Calculated properties

Task: estimate the r2SCAN result for Fe-doped tetragonal (P42/nmc) HfO$_2$ with Fe on 18.8% of cation sites and compensating vacancies on 4.69% of O sites (zero external stress, random alloy modelled by one Hf$_{26}$Fe$_6$O$_{61}$ SQS) (remark: not checked against measurements; the tetragonal cell is distorted, and is tetragonal only on average).
Answer: mean electronic dielectric constant 4.97

Q: What does r2SCAN+rVV10 give for AlHMe2 adsorbed on Ir(111), with a quarter layer of O in fcc hollows (2×2) (coverage 0.98 per nm², reacted: split into AlCH3 (on Ir and O), H (on Ir) and CH3 (on O), 1 Al-H and 1 Al-C bonds opened)?
A: The d$_{min}$(Al_ads-Ir_surf) is 2.50 angstrom, the d$_{min}$(Al_ads-O_surf) is 1.80 angstrom, the d$_{min}$(H_ads-Ir_surf) is 1.62 angstrom and the d$_{min}$(C_ads-O_surf) is 1.42 angstrom.

Q: What does ωB97M-V/C-PCM//B3LYP-D4 give for the reaction of SiH$_3$-Cl with F⁻ in water that breaks the Si–Cl bond (extra explicit waters: 3, etchant: 1 M, mechanism: associative) (remark: this method missed its lab check)?
A: The free energy of the pre-reaction complex with respect to the isolated reactants at 25 °C is 32.3 kJ/mol, the ΔG(separated reactants → intermediate adduct) at 25 °C is -42.0 kJ/mol and the ΔG(separated reactants → product complex) at 25 °C is -57.0 kJ/mol.

Task: estimate the HSE06 result for a Ti-on-Ga substitution (Ti$_{\mathrm{Ga}}$) in ZB GaAs (remark: this method missed its lab check on levels).
Answer: photoluminescence linewidth at 300 K for recombination of a conduction-band electron with the defect in charge state +1 0.21 eV

Q: What does scalar-relativistic Hartree-Fock give for the isolated neutral Mn–I diatomic system (lowest-energy state found, zero impact parameter, as a function of c.m. collision energy) (remark: not checked against measurements)?
A: The minimum interatomic separation R$_{min}$ in a collision at 1 eV is 2.046 angstrom, the minimum interatomic separation R$_{min}$ in a collision at 3 eV is 1.945 angstrom, the minimum interatomic separation R$_{min}$ in a collision at 10 eV is 1.729 angstrom, the minimum interatomic separation R$_{min}$ in a collision at 30 eV is 1.452 angstrom, the minimum interatomic separation R$_{min}$ in a collision at 100 eV is 1.143 angstrom and the minimum interatomic separation R$_{min}$ in a collision at 300 eV is 0.877 angstrom.

Task: estimate the r2SCAN+rVV10 result for GeH$_4$ adsorbed on a bare TiSi$_2$ (C54) (001) slab (coverage 0.64 × 10¹⁴ cm⁻², molecular state) (remark: partly dissociated, with a bond stretched by over 18%; the thin slab distorts; the surface is metastable, as it has a lower form; at best metastable, as a reacted form is lower in r2SCAN+rVV10).
Answer: d$_{min}$(Ge_ads-Ti_surf) 2.99 angstrom, d$_{min}$(Ge_ads-Si_surf) 2.68 angstrom, d$_{min}$(H_ads-Ti_surf) 1.88 angstrom and largest change in Ge-H bond length on adsorption 0.277 angstrom

Q: What does ωB97M-V//ωB97X-D3(BJ) give for the gas-phase dissociative electron attachment e⁻ + SiPhCl2 → SiCl2⁻ + Ph (remark: not checked against measurements)?
A: The thermochemical onset at 0 K is 1.26 eV.

Task: estimate the scalar-relativistic r2SCAN result for a system of two uncharged Zn atoms in free space (lowest unrestricted SCF solution located).
Answer: net unpaired electron count at an internuclear distance of 0.6 Å 2, net unpaired electron count at an internuclear distance of 0.7 Å 0.00, net unpaired electron count at an internuclear distance of 0.8 Å 2, net unpaired electron count at an internuclear distance of 0.9 Å 2, net unpaired electron count at an internuclear distance of 1.1 Å 2 and net unpaired electron count at an internuclear distance of 1.2 Å 2

Q: What does HSE06 give for a vacancy–vacancy defect pair (V$_{\mathrm{O}}$–V$_{\mathrm{O}}$) in rock-salt MgO (most stable geometry for each charge state) (remark: not checked against measurements)?
A: The (0/+) thermodynamic transition level above the valence band edge is 4.03 eV, the pressure coefficient of the (+1/0) transition level relative to the valence band maximum is -2 meV/GPa and the d[E$_C$ − ε(+1/0)]/dP is 67 meV/GPa.

Task: estimate the RPBE result for W/Cu(100) (single adatom, 1.5% biaxial compression) (remark: the same calculation in r2SCAN+rVV10 missed its lab check on metal adatoms; functionals disagree on its spin).
Answer: energy of adsorption from the free atom (negative for stable adsorption) -2.969 eV

Q: What does B3LYP-D4/C-PCM give for Si-O acid hydrolysis of Si(OCH$_2$CH$_3$)$_3$-OCH$_2$CH$_3$ by H$_3$O⁺(aq) (extra explicit waters: 3, etchant: 1 M, mechanism: associative) (remark: this method missed its lab check; probably too high, as the hydronium must stay beside the bond)?
A: The free-energy increase ΔG at 25 °C between the two states identified by ωB97M-V as setting the barrier is 85.0 kJ/mol.

Task: estimate the rev-vdW-DF2 result for the reaction CH3CHCH2* → CH2CHCH2* + H* on Si-terminated MnP-type RhSi(011) (axes b < a < c) (remark: not checked against measurements).
Answer: reaction energy at infinite separation of the adsorbed species 0.00 eV

Task: estimate the r2SCAN+rVV10 result for a vacuum-separated Hf$_{0.5}$Zr$_{0.5}$O$_2$ (100) slab containing 6 cation planes and constructed from the non-centrosymmetric orthorhombic structure (space group Pca2_1) (P$_s$ along c, interleaved Hf and Zr atomic layers, double-sided H$_2$O adsorption, 1 per side per 26 Å² cell) (remark: not checked against measurements).
Answer: formation energy relative to monoclinic P21/c bulk and gas-phase H$_2$O at 0 K 186.8 meV per cation and energy of the parent bulk crystal relative to the bulk monoclinic (P21/c) phase 38.7 meV per cation

Task: estimate the r2SCAN result for Al substituting for Ti at the coincidence interface of C54 TiSi2(001) with Ta-terminated WC-type TaN(0001) (solute density one per 1.38 nm², 7:19 coincidence cell, 4.2° rotation, TaN strained by -1.2% and -1.8%, cell setting with a shortest and c longest) (remark: this method missed its lab check; an idealized interface, with no sites tried inside the TaN; the host has moments that may be an artifact; the conductor would break within itself first).
Answer: change in Griffith work of interfacial separation per solute atom (Rice-Wang, negative if embrittling), solute on the TaN fracture surface -0.30 eV and solute-induced change in the work of separation per unit area, with the solute left on the TaN fracture surface -0.03 J/m²

Q: What does PBEsol ΔSCF on HSE06 geometries give for an O atom (bonded to 2 Si at 1.63 to 1.64 Å with an angle of 132°; 6.9 Å from the defect's centre; 6.0 Å into the amorphous SiO2 from the interface) at interstitial H (charge -1; 3.0 Å into the amorphous SiO2 from the interface) in a stack of bilayer of a-HfO$_2$ on top of a-SiO$_2$ (remark: atoms' shifts narrowly missed their lab check; one small model of the interface; includes a wider rearrangement of the stack; includes this model's interface dipole)?
A: The E$_B$ − ⟨E$_B$⟩ for O 1s (average taken inside the amorphous HfO$_2$ without the defect) is 1.57 eV, the initial-state term of the O 1s XPS chemical shift, measured from the mean peak position within the amorphous HfO$_2$ layer of the model without the defect is 0.05 eV and the final-state contribution to the O 1s core-level shift relative to the mean line inside defect-free amorphous HfO$_2$ is 1.52 eV.

Task: estimate the LDA on r2SCAN+rVV10 geometries result for a shorted capacitor of polar (Pca21) Hf0.5Zr0.5O2 (001) between W(110) electrodes (8 cation planes thick, ordered alloy, bcc W strained to fit the film, abrupt single-domain model, polarization counted from cubic fluorite, with 1/2 O removed and 1/2 F added for each outermost cation at its top interface, at the top electrode) (remark: the same calculation in r2SCAN+rVV10 missed its lab check; includes any change in the interface's bonding).
Answer: change in electron Schottky barrier height on polarization reversal (P away from minus toward the electrode) -0.31 eV